rutile TiO2, point defect Tc_Ti, charge -2, spin 3/2, about Cs symmetry, nucleus: Ti with 6 O at 2.00 to 2.03 Å, 3.58 Å from the atom with the most spin by PBEsol on HSE06 geometries (remark: hardly checked against measurements for such a metal; this charge is never the stable one; much of the isotropic part may be the PAW potential's error; the orbital term is left out, and may be large) → isotropic HFCC of titanium-47 3.90 MHz
HfO2 (Pca21), C on O's site next to Ti on Hf's site, charge -1, spin 1/2, on the O site with 3 Hf at a mean 2.10 Å, about C1 symmetry, nucleus: Ti with 1 C at 1.89 Å and 6 O at 2.07 to 2.38 Å, part of the defect, 1.89 Å from the atom with the most spin by DD-PBE0 on HSE06 geometries (remark: transition-metal guests' couplings missed their lab check; this charge is never the stable one; much of the isotropic part may be the PAW potential's error; the electron may be partly the host's own; the orbital term is left out, and may be large) → isotropic HFCC of titanium-47 2.15 MHz